We ran r²SCAN on the (001) orthorhombic Ti6CrGa5 surface (space group Immm) (12.0 Å thick film) and found that its surface energy per unit area is 1.63 J/m2.